{"compound": "amorphous SiO2 with 1.4 free OH per nm²", "system": "etch step (*O)2SiF2 + HF(g) + HF(g) → (*O)SiF3 + *OH + HF(g) (HF breaking the Si-O back bond, with a second HF as the proton's relay; once the site has reacted with 1 HF), at the Si that starts bonded to F at 1.58, F at 1.58, O at 1.59 and O at 1.60 Å, whose 1.60 Å bond breaks, 1.45 nm² cell", "method": "r2SCAN+rVV10", "remark": "this method missed its lab check on barriers; a lower adsorbed state, with the proton already passed, may exist; one patch of a glass that a learned potential made; one site of one small amorphous model; the surface is metastable, as it has a lower form", "ΔE‡ relative to the adsorbed reactants [eV]": 0.60}
{"compound": "hydrogen-terminated silicon (111) with one Si-H bond per top-layer atom", "system": "etch step (*Si)GeF3 + HCl(g) → *SiH + GeClF3(g) (HCl breaking the last Ge-Si back bond), 1.15 nm² supercell", "method": "RPBE//r2SCAN+rVV10", "remark": "r2SCAN+rVV10 missed its lab check on barriers; a lower path may exist", "ΔE‡ relative to the adsorbed reactants [eV]": 2.24, "ΔE‡ measured from the separated reactants [eV]": 2.23, "reverse activation barrier with respect to the adsorbed final state [eV]": 2.12}